Computed values

porous OSG (SiCOH) network of composition Si27C18O45H54 with three Si atoms for every two methyl groups, reaction Si-CH3 + HCl → Si-Cl + CH4 of one molecule with one Si-CH3 bond, at one 1.84 Å bond picked for a low transition state, with the attacked Si bonded to O at 1.61, O at 1.63, O at 1.63 and C at 1.84 Å, and the leaving C to 3 H and 1 Si at angles of 111°, 111° and 112° to the bond by r²SCAN+rVV10 (remark: the glass is a bond-switching model) -> zero-point energy correction to the pre-reaction complex energy (relative to the free gas and the empty glass) 0.05 eV, ZPE correction to the TS energy (relative to the gas-phase molecule and the empty glass) 0.06 eV, zero-point energy correction to the energy of reaction (from the gas-phase molecule and the empty glass, with the by-product released as free gas) 0.08 eV